At the r2SCAN meta-GGA level, Cu2CdSiSe4 (I-42m) shows a highest infrared-active longitudinal optical mode frequency of 421 cm^-1.